WC gives orthorhombic ZrPtSi4 [Amm2] a DOS within ~0.2 eV of EF of 0.470 states/eV per atom.